{"formula": "ScNi₂In", "sg": "Fm3̄m, No. 225", "case": "r2SCAN structure", "xc": "r²SCAN + Boltzmann transport with a constant mean free path", "remark": "this method missed its lab check", "1/(e·abs(mean R_H)) at 295 K [×10²² cm⁻³]": 6.13, "295 K Hall mobility per nm of MFP [cm2/V·s]": 1.11}